Computed values

ωB97X-D3(BJ) gives gaseous ZnS⁻ (doublet, anion of: zinc monosulfide) a Hirshfeld charge q(Zn) of -0.17 e, a Hirshfeld charge q(S) of -0.83 e, a Hirshfeld atomic spin population of zinc of 0.74 and a Hirshfeld atomic spin population of sulfur of 0.26.

ωB97X-D3(BJ) gives gaseous ZnEt(OEt)⁺ (doublet, cation of: ethoxo(ethyl)zinc) a Hirshfeld charge q(Zn) of 0.65 e, a Hirshfeld (stockholder) charge of the coordinated ethyl group of -0.02 e, a Hirshfeld charge on the ethoxy ligand of 0.37 e, a Hirshfeld atomic spin population of zinc of 0.03, a Hirshfeld spin density on the ethyl group of -0.01 and a Hirshfeld ρ_spin(OEt) of 0.98.

ωB97X-D3(BJ) gives gaseous Zn(SiCl3)Cl⁺ (doublet, cation of: chloro(trichlorosilyl)zinc) a Hirshfeld charge q(Zn) of 0.61 e, a Hirshfeld charge on the trichlorosilyl ligand of 0.55 e, a Hirshfeld charge of the monatomic Cl ligand on the Zn center of -0.16 e, a Hirshfeld atomic spin population of zinc of 0.30, a Hirshfeld spin population on the trichlorosilyl ligand of 0.62 and a Hirshfeld spin population on the terminal Cl atom bonded to the central Zn of 0.08.

ωB97X-D3(BJ) gives gaseous ZnCl2(NHMe2)⁺ (doublet, in loosely held pieces, cation of: dichloro(dimethylamine)zinc) a Hirshfeld charge q(Zn) of 0.60 e, a lowest Hirshfeld partial charge on any Cl atom of -0.25 e, a most positive chlorine Hirshfeld atomic charge of -0.23 e, a Hirshfeld atomic spin population of zinc of 0.00 and a Hirshfeld spin on each Cl of 0.00.

ωB97X-D3(BJ) predicts that gaseous ZnEt(SMe)⁺ (doublet, cation of: ethyl(methanethiolato)zinc) has a Hirshfeld charge q(Zn) of 0.58 e, a Hirshfeld (stockholder) charge of the coordinated ethyl group of -0.04 e, a Hirshfeld charge on the methanethiolato ligand of 0.46 e, a Hirshfeld atomic spin population of zinc of 0.04, a Hirshfeld spin density on the ethyl group of -0.01 and a Hirshfeld spin population on the methanethiolato ligand of 0.97.

ωB97X-D3(BJ) gives gaseous ZnCl(acac)⁻ (doublet, anion of: (acetylacetonato)chlorozinc) a Hirshfeld charge q(Zn) of 0.51 e, a Hirshfeld charge q(Cl) of -0.45 e, a q_Hirshfeld(acac) of -1.06 e, a Hirshfeld atomic spin population of zinc of 0.01, a Hirshfeld atomic spin population of chlorine of 0.00 and a Hirshfeld spin population on the acetylacetonato ligand of 0.99.

ωB97X-D3(BJ) predicts that gaseous ZnMe2(PMe3)⁺ (doublet, cation of: dimethyl(trimethylphosphine)zinc) has a Hirshfeld charge q(Zn) of 0.46 e, a lowest Hirshfeld charge on a single methyl ligand of -0.14 e, a max. Hirshfeld charge on one Me ligand of 0.14 e, a Hirshfeld charge on the trimethylphosphine ligand of 0.53 e, a Hirshfeld atomic spin population of zinc of 0.12 and a minimum Hirshfeld spin population of an individual coordinated methyl group of 0.09.

ωB97X-D3(BJ) predicts that gaseous Zn(acac)2⁺ (doublet, cation of: bis(acetylacetonato)zinc) has a Hirshfeld charge q(Zn) of 0.59 e, a least positive Hirshfeld charge on one acetylacetonato ligand of -0.14 e, a most positive Hirshfeld charge on one acetylacetonato ligand of 0.54 e, a Hirshfeld atomic spin population of zinc of 0.01, a lowest Hirshfeld spin population on one acetylacetonato ligand of 0.00 and a highest Hirshfeld spin population on one acetylacetonato ligand of 0.99.

ωB97X-D3(BJ) gives gaseous ZnCl(dmp)⁻ (doublet, anion of: chloro(3-dimethylaminopropyl)zinc) (remark: the ion is at best metastable) a Hirshfeld charge q(Zn) of 0.00 e, a Hirshfeld charge q(Cl) of -0.52 e, a Hirshfeld charge on the 3-dimethylaminopropyl ligand of -0.48 e, a Hirshfeld atomic spin population of zinc of 0.71, a Hirshfeld atomic spin population of chlorine of 0.06 and a Hirshfeld spin population on the 3-dimethylaminopropyl ligand of 0.23.

ωB97X-D3(BJ) predicts that gaseous ZnMe(OSiMe3)⁻ (doublet, anion of: methyl(trimethylsiloxo)zinc) (remark: the ion is at best metastable) has a Hirshfeld charge q(Zn) of 0.02 e, a Hirshfeld charge of the methyl ligand of -0.39 e, a Hirshfeld charge on the trimethylsiloxo ligand of -0.63 e, a Hirshfeld atomic spin population of zinc of 0.77, a Hirshfeld spin population on the methyl ligand of 0.15 and a Hirshfeld spin population on the trimethylsiloxo ligand of 0.07.

ωB97X-D3(BJ) gives gaseous ZnMe(O2CH)⁻ (doublet, anion of: (formato)(methyl)zinc) a Hirshfeld charge q(Zn) of 0.03 e, a Hirshfeld charge of the methyl ligand of -0.40 e, a Hirshfeld charge on the formato ligand of -0.63 e, a Hirshfeld atomic spin population of zinc of 0.77, a Hirshfeld spin population on the methyl ligand of 0.15 and a Hirshfeld spin population on the formato ligand of 0.09.

ωB97X-D3(BJ) gives gaseous ZnH2⁺ (doublet, cation of: zinc dihydride) a Hirshfeld charge q(Zn) of 0.78 e, a Hirshfeld atomic charge of each H of 0.11 e, a Hirshfeld atomic spin population of zinc of 0.20 and a Hirshfeld spin on each H of 0.40.

ωB97X-D3(BJ) gives gaseous ZnMe(SiH3)⁺ (doublet, cation of: methyl(silyl)zinc) a Hirshfeld charge q(Zn) of 0.55 e, a Hirshfeld charge of the methyl ligand of 0.12 e, a Hirshfeld charge on SiH3 of 0.33 e, a Hirshfeld atomic spin population of zinc of 0.14, a Hirshfeld spin population on the methyl ligand of 0.42 and a Hirshfeld spin population on the SiH₃ ligand of 0.44.

ωB97X-D3(BJ) gives gaseous ZnMe2⁺ (doublet, cation of: dimethylzinc) a Hirshfeld charge q(Zn) of 0.65 e, a net Hirshfeld charge of each methyl (CH3) ligand of 0.17 e, a Hirshfeld atomic spin population of zinc of 0.05 and a Hirshfeld spin density on each methyl ligand of 0.47.

ωB97X-D3(BJ) predicts that gaseous ZnMe(hfac) (name: (hexafluoroacetylacetonato)(methyl)zinc) has a Hirshfeld charge q(Zn) of 0.54 e, a Hirshfeld charge of the methyl ligand of -0.20 e and a Hirshfeld charge on the hexafluoroacetylacetonato ligand of -0.34 e.

ωB97X-D3(BJ) gives gaseous ZnCl2(NCMe) (name: (acetonitrile)dichlorozinc) a Hirshfeld charge q(Zn) of 0.49 e, a Hirshfeld atomic charge of each Cl of -0.36 e and a Hirshfeld charge on the acetonitrile ligand of 0.23 e.

ωB97X-D3(BJ) gives gaseous ZnEt(NCO) (name: ethyl(isocyanato)zinc) a Hirshfeld charge q(Zn) of 0.60 e, a Hirshfeld (stockholder) charge of the coordinated ethyl group of -0.18 e and a Hirshfeld charge on the isocyanato ligand of -0.42 e.

ωB97X-D3(BJ) predicts that gaseous ZnH(SiH3)⁻ (doublet, anion of: hydrido(silyl)zinc) has a Hirshfeld charge q(Zn) of -0.20 e, a Hirshfeld charge of the monatomic H ligand on the Zn center of -0.27 e, a Hirshfeld charge on SiH3 of -0.54 e, a Hirshfeld atomic spin population of zinc of 0.70, a Hirshfeld spin population on the terminal H atom bonded to the central Zn of 0.06 and a Hirshfeld spin population on the SiH₃ ligand of 0.24.

ωB97X-D3(BJ) gives gaseous Zn(dmae)2⁻ (doublet, anion of: bis(2-dimethylaminoethoxo)zinc) (remark: the ion is at best metastable) a Hirshfeld charge q(Zn) of 0.18 e, a Hirshfeld charge on each 2-dimethylaminoethoxo ligand of -0.59 e, a Hirshfeld atomic spin population of zinc of 0.63 and a Hirshfeld spin population on each 2-dimethylaminoethoxo ligand of 0.18.

ωB97X-D3(BJ) gives gaseous Zn(NiPr2)⁺ (triplet, cation of: (diisopropylamido)zinc) (remark: a ground state's spin is unsure; the ion is at best metastable) a Hirshfeld charge q(Zn) of 0.50 e, a Hirshfeld charge on the diisopropylamido ligand of 0.50 e, a Hirshfeld atomic spin population of zinc of 0.86 and a Hirshfeld spin population on the diisopropylamido ligand of 1.14.

ωB97X-D3(BJ) predicts that gaseous ZnMe(nPr)⁺ (doublet, cation of: methyl(propyl)zinc) has a Hirshfeld charge q(Zn) of 0.62 e, a Hirshfeld charge of the methyl ligand of 0.02 e, a Hirshfeld charge on the propyl ligand of 0.36 e, a Hirshfeld atomic spin population of zinc of 0.10, a Hirshfeld spin population on the methyl ligand of 0.21 and a Hirshfeld spin population on the propyl ligand of 0.69.

ωB97X-D3(BJ) predicts that gaseous Zn(SiMe3)⁺ (singlet, cation of: (trimethylsilyl)zinc) has a Hirshfeld charge q(Zn) of 0.51 e and a Hirshfeld charge on the trimethylsilyl ligand of 0.49 e.